Compound	System	Theory	Remark	ω_harm (lowest mode of the band) [cm^-1]	Highest harmonic frequency in the band [cm^-1]	Harmonic wavenumber for polarization perpendicular to the surface [cm^-1]	Harmonic IR band position for light polarized parallel to the surface [cm^-1]
amorphous SiO2 surface model (OH coverage = 4.1 nm⁻²)	band of the bend of OH bonded to Si (mixed with the Si-O stretch of OH bonded to Si; motion of the slab's own bonds; the 3rd highest in wavenumber of 3 such; 3 modes per cell), 1.5 nm² supercell	r2SCAN+rVV10	such values missed their lab check in r2SCAN+rVV10; one small patch, and a learned potential made the glass; less sure, as it couples to atoms that were held	838	894	871	854
β-Si3N4(0001) surface terminated with 6.0 NH2 and 6.0 NH per nm²	band of the scissor of NH2 bonded to Hf (mixed with the scissor of NH2 bonded to Hf and Si; scissor of NH2 bonded to Si; 2 modes per cell) at the reacting site before the step N-HfCl(NH2)2* + NH3 → N-Hf(NH2)3* + HCl (earlier: HfCl4 binds at N-H and loses Cl as HCl, then NH3 replaces the grafted group's Cl with NH2, releasing HCl (twice)), 1.5 nm² supercell	r2SCAN+rVV10	such values missed their lab check in r2SCAN+rVV10	1539	1549	1549	1540